Calculated properties

orthorhombic TiWN<sub>3</sub> (#63) / r²SCAN / energy of formation: -0.92 eV per atom
tetragonal NaMo<sub>4</sub>O<sub>12</sub> (#121) / r2SCAN+U / energy of formation: -1.96 eV per atom
rhombohedral Co<sub>3</sub>RuRh<sub>2</sub> (#155) / r²SCAN / energy of formation: 0.10 eV per atom
triclinic Ta<sub>2</sub>CO<sub>7</sub> (#2) / r2SCAN+rVV10 / energy of formation: -2.56 eV per atom
monoclinic CsEu<sub>2</sub>F<sub>7</sub> (#12) / r2SCAN+rVV10 / energy of formation: -3.84 eV per atom
hexagonal Fe<sub>4</sub>GeO<sub>8</sub> (#186) / r²SCAN / energy of formation: -1.63 eV per atom
tetragonal RbCdAs (#129) / r2SCAN+rVV10 / energy of formation: -0.54 eV per atom
RbFe(CO3)2 (R-3) / r2SCAN+U / energy of formation: -1.74 eV per atom
tetragonal Y<sub>4</sub>TiSb<sub>5</sub> (#87) / r2SCAN+rVV10 / energy of formation: -1.16 eV per atom
Nb5O6 (C2/m) / r²SCAN / energy of formation: -2.27 eV per atom
trigonal palladium(IV) oxide (#164) / r2SCAN+rVV10 / energy of formation: -0.47 eV per atom
triclinic BaLaNbO<sub>5</sub> (#1) / r²SCAN / energy of formation: -3.33 eV per atom